[r2SCAN meta-GGA] antiperovskite Co3SnC: electrons per atom (filled shells, C 2p) = 3.5, band centre from the Fermi level (filled shells, C 2p) = -5.86 eV
[r2SCAN+rVV10] Ba4BiOTe (Cmcm): electrons per atom (filled shells, Ba 5p) = 5.9, band centre from the Fermi level (filled shells, Ba 5p) = -14.87 eV, electrons per atom (filled shells, Bi 6s) = 1.8, band centre from the Fermi level (filled shells, Bi 6s) = -10.89 eV, electrons per atom (filled shells, Bi 6p) = 4.8, band centre from the Fermi level (filled shells, Bi 6p) = -2.43 eV
[r2SCAN meta-GGA] Ce3Ir2Cu2Si4 (Immm): electrons per atom (filled shells, Ce 5d) = 2.4, band centre from the Fermi level (filled shells, Ce 5d) = -2.48 eV, electrons per atom (filled shells, Ce 4f) = 1.1, band centre from the Fermi level (filled shells, Ce 4f) = -0.43 eV, electrons per atom (filled shells, Ir 5d) = 8.0, band centre from the Fermi level (filled shells, Ir 5d) = -3.59 eV
[r2SCAN meta-GGA] W2MoAl4Ge2 (C2): electrons per atom (filled shells, Ge 4s) = 1.2, band centre from the Fermi level (filled shells, Ge 4s) = -9.00 eV, electrons per atom (filled shells, Ge 4p) = 2.8, band centre from the Fermi level (filled shells, Ge 4p) = -4.06 eV
[r2SCAN meta-GGA] RuSi (Pnma): electrons per atom (filled shells, Ru 4d) = 7.5, band centre from the Fermi level (filled shells, Ru 4d) = -2.72 eV, electrons per atom (filled shells, Si 3p) = 2.6, band centre from the Fermi level (filled shells, Si 3p) = -4.05 eV
[r2SCAN+U] MnIn2TiO6 (R3): electrons per atom (filled shells, Mn 3d) = 5.2, band centre from the valence band top (filled shells, Mn 3d) = -2.46 eV, electrons per atom (filled shells, In 5s) = 0.5, band centre from the valence band top (filled shells, In 5s) = -6.23 eV, electrons per atom (filled shells, In 5p) = 0.7, band centre from the valence band top (filled shells, In 5p) = -4.62 eV
[r2SCAN+rVV10] KLi2CeSb2 (P-3m1): electrons per atom (filled shells, K 3p) = 6.0, band centre from the valence band top (filled shells, K 3p) = -14.70 eV, electrons per atom (filled shells, Ce 5d) = 1.9, electrons per atom (filled shells, Ce 4f) = 1.2, band centre from the valence band top (filled shells, Ce 4f) = -0.10 eV, electrons per atom (filled shells, Sb 5s) = 1.6
[r2SCAN meta-GGA] Rb2PbZnF6 (Fm-3m): electrons per atom (filled shells, Rb 4p) = 6.0, band centre from the valence band top (filled shells, Rb 4p) = -9.54 eV, electrons per atom (filled shells, Pb 6s) = 1.8, band centre from the valence band top (filled shells, Pb 6s) = -5.11 eV, electrons per atom (filled shells, Pb 6p) = 0.7, band centre from the valence band top (filled shells, Pb 6p) = -4.29 eV